Computed values

With r2SCAN-L, we obtain for a neutral Se-on-S antisite in W2SSeTe2 (space group P3m1) (24-atom cell) a calculated largest gap near EF of 0.411 eV and a calculated HOMO-LUMO gap of 0.411 eV.
With HSE06, we obtain for zinc tungsten oxide (space group P2/c, #13) a calculated largest gap near EF of 4.326 eV and a calculated HOMO-LUMO gap of 4.326 eV.
Calculations on KP2BiSe6 (space group P21, #4) with HSEsol yield a calculated largest gap near EF of 2.588 eV and a calculated HOMO-LUMO gap of 2.588 eV.
With HSE06, we obtain for a Ga_Hg center in HgCd3S2Se2 (space group R3m, #160) (1 in 4) a calculated largest gap near EF of 0.762 eV and a calculated HOMO-LUMO gap of 0.000 eV.